compound & symmetry & case & theory & remark & result \\
\hline
Ta2Co & I4/mcm & (100) surface, 9.1 Å film & HSE06 & - & mean density of states in a window of roughly ±0.2 eV centred on E$_F$ 0.714 states/eV per atom \\
CoCu$_3$Al$_5$ & C2, No. 5 & - & TM & - & mean density of states in a window of roughly ±0.4 eV centred on E$_F$ 0.480 states/eV per atom; spin polarization ratio near the Fermi energy -26.00 %; largest on-site spin moment 1.441 Bohr magnetons \\
CrRuFeGe & R3m & neutral Ru vacancy, 32-atom cell & PBEsol+DMFT & - & max. long-lived d moment (PM state) 2.207 Bohr magnetons; maximum short-time (τ = 0) d-shell moment 2.793 Bohr magnetons \\
Ca2Cu3Ge & P63/mmc & Sn substituting for Ge, 1 in 6 & HSE06 & - & mean density of states in a window of roughly ±0.4 eV centred on E$_F$ 0.341 states/eV per atom \\
MgV$_2$HfO$_6$ & R3, No. 146 & neutral Vac$_{O}$ defect (site 1 of 2), 40-atom cell, from the pure elements & HSE06 & doubtful: it includes the strain energy of another functional's geometry & formation energy 6.40 eV \\
LaRhNiP$_2$ & Cmme, No. 67 & Co$_{Ni}$ defect, 1 in 6 & TM & - & mean density of states in a window of roughly ±0.4 eV centred on E$_F$ 0.467 states/eV per atom \\
Hf$_2$MoPtSi$_2$ & Pmn2$_1$, No. 31 & (110) facet, 9.7 Å film & r²SCAN+rVV10 & - & mean density of states in a window of roughly ±0.2 eV centred on E$_F$ 0.693 states/eV per atom \\
Nb$_3$Bi & Pm-3n, No. 223 & Cd$_{Bi}$ defect, 1 in 8 & r2SCAN & - & ΔE$_{sub}$ 1.13 eV \\
SrAuSi & P-3m1, No. 164 & - & r2SCAN & - & unit cell dimension a 4.271 angstrom; cell length c 9.330 angstrom \\
LaMnGe & P4/nmm, No. 129 & neutral V$_{Mn}$ defect, 24-atom cell, from the pure elements & HSE06 & doubtful: it includes the strain energy of another functional's geometry & formation energy 1.18 eV \\
Mg$_2$PdAu$_6$ & C2/m, No. 12 & - & rev-vdW-DF2 & - & mean density of states in a window of roughly ±0.2 eV centred on E$_F$ 0.286 states/eV per atom \\
BaRuP & P4/nmm, No. 129 & (101) facet, 11.2 Å film & optB88-vdW & - & WF 3.28 eV \\
MgHfIr$_2$ & P4/mmm, No. 123 & - & r2SCAN & - & unit cell dimension a 3.216 angstrom; cell length c 6.224 angstrom \\
Nb5Se2 & I4/mmm & Sb substituting for Nb (8-fold site), 1 in 25 & GFN1-xTB (tight binding) & - & mean density of states in a window of roughly ±0.4 eV centred on E$_F$ 1.647 states/eV per atom \\
scheelite-type SrMoO4 & I41/a & Sc substituting for Sr, 1 in 4 & HSE06 & doubtful: it includes the strain energy of another functional's geometry & ΔE$_{sub}$ 1.50 eV \\
Ag$_2$In$_9$Pb & Cm, No. 8 & close pair & PBEsol & doubtful: the k-mesh, or the interpolation on it, may be too coarse & energy of the pair relative to the two isolated defects 0.001 eV \\